Ir7Co in Fm-3m
functional: BLYP
magnetic moment: 0.1 μB/atom

MnRu₂Ti in P4/mmm
functional: PBEsol+DMFT
largest lasting moment of a d shell in the paramagnet: 3.142 μB
largest instantaneous moment of a d shell: 3.411 μB

InSb in Cmcm, +1% biaxial strain in the (010) plane, other dimensions held
functional: r2SCAN
mean distance to the nearest neighbour: 2.975 Å
shortest distance from Sb to its first shell of neighbours: 2.859 Å
longest distance from Sb to its first shell of neighbours: 4.130 Å

γ-nitrogen (N)
functional: rev-vdW-DF2
lattice constant c: 5.235 Å
density: 1.140 g/cm³
mean distance to the nearest neighbour: 1.111 Å
experimental value: N (solid): density 1.03 g/cm³ (solidified gas)

L12 FePt₃ in Pm3̄m, +0.8% biaxial strain parallel to (001)
functional: LDA
remark: not the ground state
density of states within about 0.2 eV of the Fermi level: 1.289 states/eV per atom
mean Fermi velocity: 2.974 10⁵ m/s
spin polarisation near the Fermi level: -41.46 %
largest spin moment on one atom: 2.998 μB
orbital moment of the most magnetic element: 0.113 μB
energy relative to the unstrained cell: 1.685 meV/atom
experimental value: unstrained FePt3 (Cu3Au type, Pm-3m): ordered moment 3.3 μB (for Fe, atomically ordered, neutron diffraction)

Mg₂O₈SrTa₂ in R3m, using the SrMg₂V₂O₈ cell parameters
functional: PBEsol+U
theoretical smallest direct gap: 3.440 eV

Co₄RhTi₃ in R3̄m
functional: PET-OMat-S (machine-learned potential)
lowest optical phonon at the zone centre (negative if imaginary): 114.2 cm⁻¹

ordered W₀.₂₅Mo₀.₇₅Se₂ in P6̄m2, -3% biaxial strain parallel to (0001)
functional: rev-vdW-DF2
volume: 20 Å³/atom